Au2RuO3 (Pm)
functional: r2SCAN
highest magnetic moment on any atom: 1.02 μ_B
saturation magnetisation μ_0M_s: 0.00 T
unsigned degree of spin polarisation at E_F: 2 %